DFT results

- bare W(110), MoOF4 adsorbed on a full inhibitor layer of (dimethylamino)trimethylsilane (bound by SiMe3(NMe2) → SiC5H14N* + ½ H2; 2.0 per nm²), 1.48 nm² cell: r2SCAN+rVV10 d(O_ads–W_surf), shortest 2.07 Å, height of the precursor Mo atom above the topmost heavy atom of the undisturbed layer -0.9 Å, q<sub>Bader</sub> of the adsorbed molecule -1.17 e
- calcium and tantalum co-doped GaN, rocksalt phase, at 33.3% and 16.7% of the cation sites, respectively, σ = 0, single SQS configuration, Ga<sub>24</sub>Ca<sub>16</sub>Ta<sub>8</sub>N<sub>48</sub>: DFT (LDA) (remark: not checked against measurements) a-axis lattice parameter 4.509 Å
- ligand redistribution BCl<sub>3</sub>(g) + Al(CH<sub>3</sub>)<sub>3</sub>(g) → BCl<sub>2</sub>CH<sub>3</sub>(g) + Al(CH<sub>3</sub>)<sub>2</sub>Cl(g): ωB97X-D3(BJ) length of the reacting B–Cl bond in the first reactant 1.74 Å, Mayer bond order (MBO) of the reactive B–Cl bond in the first reactant 1.33, first reactant's Hirshfeld charge on boron 0.16 e, r(Al-C) for the reacting bond of reactant 2 1.96 Å, Al–C Mayer bond order in the second reactant (reacting bond) 1.05, Hirshfeld charge at the Al center of the second reactant 0.59 e
- the gas-phase protolysis WOF4 + HCOOH → WO(HCOO)F3 + HF: r2SCAN-D4//ωB97X-D3(BJ) (remark: the same calculation in ωB97M-V missed its lab check on transition metals' reaction enthalpies) enthalpy of reaction at 298 K 21.0 kJ mol⁻¹
- hexagonal LaNiIn (P-62m), r2SCAN lattice parameters and atomic positions: DFT-r2SCAN areal ballistic conductance for transport normal to the (0001) plane 0.576 ×10¹⁵ S/m², areal ballistic conductance for transport normal to the (10-10) plane 0.363 ×10¹⁵ S/m², areal ballistic conductance for transport normal to the (11-20) plane 0.364 ×10¹⁵ S/m², areal ballistic conductance for transport normal to the (10-11) plane 0.539 ×10¹⁵ S/m²
- amorphous In-Ga-Zn oxide (In:Ga:Zn = 3:1:2), O atom (bonded to 2 In and 2 Zn at 1.95 to 2.44 Å), defect-free, quenched sample 3: LAK on r2SCAN geometries (remark: such values missed their lab check; a learned potential made the glass) C_Q(¹⁷O) 2.68 MHz
- wurtzite Al<sub>0.67</sub>Sc<sub>0.33</sub>N doped with Ca on 6.25% of cation sites and charge-compensated by vacancies on 2.08% of the N sites, σ = 0, single SQS configuration, Al<sub>29</sub>Sc<sub>16</sub>Ca<sub>3</sub>N<sub>47</sub>: DFT (LDA) (remark: the same calculation in r2SCAN+rVV10 missed its lab check) in-plane optical dielectric constant (perpendicular to c) 5.53, optical dielectric constant along the c-axis 5.79
- cubic ruthenium aluminide (Pm-3m), [221] tensile deformation with full transverse and shear relaxation: DFT-r2SCAN (remark: run without spin, though a magnetic state lies lower at the highest stress) tensile Cauchy stress σ at a strain of 1% 3.10 GPa, tensile Cauchy stress σ at a strain of 2.5% 7.34 GPa, tensile Cauchy stress σ at a strain of 5% 13.4 GPa, tensile Cauchy stress σ at a strain of 7.5% 18.2 GPa, tensile Cauchy stress σ at a strain of 10% 21.9 GPa, tensile Cauchy stress σ at a strain of 12.5% 24.5 GPa
- amorphous InGaZnO<sub>4</sub> quenched at 270 K/ps, Zn atom (bonded to 4 O at 1.94 to 2.08 Å), pristine, quenched model 1: DFT-r2SCAN (remark: such values missed their lab check; a learned potential made the glass) ⁶⁷Zn quadrupole coupling constant (C_Q) 17.7 MHz, η<sub>Q</sub> 0.39
- amorphous In-Ga-Zn-O (In:Ga:Zn = 2:1:1), Ga atom (bonded to 4 O; 3.56 Å from the defect) at an O vacancy (charge +2; the missing O was bonded to 1 In, 1 Ga and 2 Zn; nearest metals Zn at 1.9 Å, In at 2.4 Å, Zn at 2.8 Å, Ga at 2.8 Å and Ga at 3.6 Å): DFT-r2SCAN (remark: such values missed their lab check; a learned potential made the glass; includes a lasting rearrangement of the glass) C_Q(⁷¹Ga) -13.7 MHz, η<sub>Q</sub> 0.75
- orthorhombic titanium disilicide (Fddd), isolated 1.07 nm thick (001) slab, lattice parameters ordered a < b < c, thickness 5 atomic layers, top face covered with an ordered layer of adsorbed oxygen at 5.1 atoms/nm², [100] transport at 300 K: PBEsol on rescaled r2SCAN geometries (remark: not checked against measurements) conductance per unit width in the ballistic limit (Fermi energy shifted by -0.2 eV) 5.76 G₀/nm, conductance per unit width in the ballistic limit (Fermi energy shifted by -0.1 eV) 6.22 G₀/nm, conductance per unit width in the ballistic limit (Fermi energy shifted by +0.1 eV) 6.53 G₀/nm, conductance per unit width in the ballistic limit (Fermi energy shifted by +0.2 eV) 7.17 G₀/nm
- gas-phase reaction Hf(MeCp)2(CH3)2 + cyclo[NHSiH2NHSiH2] → Hf(cyclo[NSiH2NHSiH2])(MeCp)2(CH3) + CH4, second reactant: a molecular model of a silazane ring of two Si; surface modeled: silicon nitride: r2SCAN-D4//ωB97X-D3(BJ) (remark: not checked against measurements; a structure keeps a stray imaginary mode) enthalpy of the singlet transition state relative to the separated reactants at 298 K 40.4 kJ mol⁻¹
- gaseous AsI3, name: arsenic triiodide: ωB97M-V//ωB97X-D3(BJ) vertical IE 9.08 eV
- otherwise hydrogen-saturated 2×1 silicon (001) surface, band of the symmetric Si-H stretch of SiH3 bonded to Si (one mode per cell) at the reacting site after the step Si2H6(g) → SiH3* + SiH3* (at the two atoms of one dimer (bare Si and bare Ge)), supercell cross-section 2.4 nm²: rev-vdW-DF2 (remark: not checked against measurements; the product may have lower forms) infrared intensity I<sub>⊥</sub> (per cell, field perpendicular to the surface plane) 12 km/mol
- gas-phase ion-pair formation e⁻ + ZnHEt → ZnH⁻ + C2H5⁺ + e⁻: ωB97M-V//ωB97X-D3(BJ) (remark: not checked against measurements) thermodynamic threshold (T = 0 K) 10.03 eV
- cubic cuprous oxide (Pn-3m), chromium-for-copper substitution (Cr<sub>Cu</sub>): r2SCAN with HSE06 band edges (remark: such peaks were too low in GaN; this method missed its lab check on levels) photoluminescence peak energy for radiative recombination of a conduction-band electron with the defect in charge state +1 0.95 eV
- cyclo[CH(SiH)CHCHCHCH](a) → Cp(a) + SiH(a) step on a CoSi<sub>2</sub>(111) slab with Si termination: harmonic transition-state theory on rev-vdW-DF2 (remark: this method missed its lab check on barriers; the barrier may be too low, as DFT didn't follow the whole path) log10 k<sub>f</sub>(200 °C) in s⁻¹ 2.4, log10 k<sub>f</sub>(300 °C) in s⁻¹ 4.0, log10 k<sub>f</sub>(400 °C) in s⁻¹ 5.2, log10 k<sub>b</sub> (s⁻¹ per site, unit coverages) at 300 °C 4.6
- gas-phase electron-impact dissociative ionization e + HNO → NH⁺ + O + 2e: B2GP-PLYP-D3(BJ)//ωB97X-D3(BJ) (remark: not checked against measurements; a ground state's spin is unsure) thermodynamic threshold (T = 0 K) 18.38 eV
- the reaction Mo(CO)* → Mo* + CO* on Si-terminated Mo5Si3(110): harmonic transition-state theory on r2SCAN+rVV10//rev-vdW-DF2 (remark: the same calculation in rev-vdW-DF2 missed its lab check on barriers) log10 k<sub>f</sub>(200 °C) in s⁻¹ -4.0, log10 k<sub>f</sub>(300 °C) in s⁻¹ -0.9, log10 k<sub>f</sub>(400 °C) in s⁻¹ 1.2, log10 k<sub>b</sub> (s⁻¹ per site, unit coverages) at 300 °C 5.9
- Ti-doped Pbcn HfO<sub>2</sub> (18.8 cat.% Ti), σ = 0, single SQS configuration, Hf<sub>26</sub>Ti<sub>6</sub>O<sub>64</sub>: r2SCAN+rVV10 effective coordination number of Ti 5.5, mean bond distance of Ti to its bonded neighbours 1.963 Å, effective coordination number of Hf 5.8, mean bond distance of Hf to its bonded neighbours 2.075 Å, effective coordination number of O 2.8, mean bond distance of O to its bonded neighbours 2.050 Å
- copper substituted for silicon at the (101) twin boundary in MnP-structured NiSi, 1.01 nm² per solute atom: DFT-r2SCAN (remark: not checked against measurements) solute segregation energy to the energetically preferred site from a substitutional site in bulk NiSi (negative if bound) -0.11 eV
- amorphous Si<sub>2</sub>N<sub>2</sub>O (1.7 NH<sub>2</sub>/nm², 3.4 OH/nm², 3.4 NH/nm²), reaction O-H* + MoOCl4 → O-MoCl4(OH)*, A = 1.18 nm², P = 10 Pa: transition-state theory on rev-vdW-DF2//r2SCAN+rVV10 (remark: this method missed its lab check on sticking probabilities; a higher saddle may lie on the way; its edge-sharing tetrahedra may be unusually reactive; one patch of a glass that a learned potential made; the slab has a lower form; with estimated vibrations) log10 of the rate constant from the adsorbed state in s⁻¹ at 250 °C 6.4
- a vacancy of Mo beside an adatom of H in free-standing monolayer 2H-MoSe2: r2SCAN+rVV10 (remark: not checked against measurements) formation energy when neutral (from H2 gas and bcc Mo) 5.78 eV
- wurtzite-phase AlN (0001) layer between two grounded Zr (0001) contacts, 8 cation planes thick, hcp Zr strained to fit the film, single domain, planes counted from the interface that the polarization points away from: r2SCAN+rVV10 (remark: not checked against measurements; an electrode reconstructed; an interface reacted) local cation–anion polar displacement normal to the interface at cation plane 7 0.60 Å, local cation–anion polar displacement normal to the interface at cation plane 8 0.62 Å
- initially bare m-ZrO<sub>2</sub>(-111) after substitution of 5.3 O/nm² by 2 F per O removed, 1.33 nm^2 surface supercell: r2SCAN+rVV10 number of broken back bonds per cell 0.0
- 180° wall between polar domains on the (11-20) plane of wurtzite ZnO, armchair polarity-inversion boundary at +5% biaxial strain across the c axis: DFT-r2SCAN (remark: not checked against measurements) wall energy 124.3 mJ/m², ΔE‡ for a one-step displacement of the whole domain wall, per wall area 52.7 mJ/m², domain-to-domain polarization change, ΔP 125.0 μC/cm2
- α-cristobalite SiO2(101) with 4.9 single silanols per nm², Si atom (in a molecule with no bond to the surface; bonded to 2 N and 2 C) of intact adsorbed SiMe2(NMe2)2, coverage 0.61 per nm²: r2SCAN+rVV10 Si-N bond length (min) 1.71 Å, longest Si–N bond 1.79 Å, d_Si-C 1.86 Å, height above the topmost non-hydrogen atom of the adsorbate-free surface 3.0 Å
- added carbon atom in amorphous WSi<sub>2</sub>, in one cell, at the highest saddle of the easiest endless path, with nearby atoms Si 1.84, Si 1.85, Si 1.89, Si 2.33, W 2.58 Å away, without zero-point energy: RPBE on rescaled r2SCAN geometries (remark: not checked against measurements; for H in metallic glasses such barriers are mostly above the measured ones; a learned potential made the glass) activation energy of permeation (per atom, from diamond) 2.18 eV, diffusion activation energy 1.90 eV
- interstitially incorporated C close to where the SiO<sub>2</sub> film meets the 4H-SiC(11-20) substrate, 0.9 Å into the amorphous SiO2 from interface 1, bonded to 1 C + 1 O at charge +2, bonded to 1 O at charge -2: DFT-HSE06 (remark: one site in one model; one charge is only metastable; includes a wider rearrangement of the stack; the defect moves or rebonds away from this site; this method missed its lab check) thermodynamic transition level ε(+1/0) relative to the 4H-SiC valence band maximum -0.08 eV, E<sub>CBM</sub> − ε(+1/0) in 4H-SiC 3.22 eV, trap energy E<sub>T</sub> − E<sub>V</sub> for the +1/0 transition, with respect to the a-SiO<sub>2</sub> valence band 2.30 eV, depth of the (+1/0) defect level below the conduction band edge of amorphous SiO<sub>2</sub> 5.17 eV
- substitutional C at the Mo site 0.6 Å below the Si-terminated Mo<sub>3</sub>Si(110) surface, carbon relaxes away from the ideal site: BEEF-vdW on rescaled rev-vdW-DF2 geometries (remark: the same calculation in rev-vdW-DF2 missed its lab check on pure metals) substitutional incorporation energy (C supplied by gaseous CH<sub>4</sub> minus 2 H<sub>2</sub>, displaced Mo going to crystalline Mo) 4.08 eV, impurity segregation energy, E(this site) − E(same site type 4.1 Å deep) -0.19 eV
- bromellite (beryllium oxide), chlorine-for-oxygen substitution (Cl<sub>O</sub>), defect charge of +1: r2SCAN + T-matrix (remark: not checked against measurements; the defect's scattering is probably a little low; a weak resonance can come from the cell's size) phonon-scattering resonance frequency f<sub>res</sub> 7.6 THz
- gas-phase electron-impact dissociative ionization e + RhH(PF<sub>3</sub>)<sub>3</sub> → Rh(PF<sub>3</sub>)<sub>3</sub>⁺ + H + 2e: PBE0-D3(BJ)//ωB97X-D3(BJ) (remark: not checked against measurements) thermodynamic threshold (T = 0 K) 10.41 eV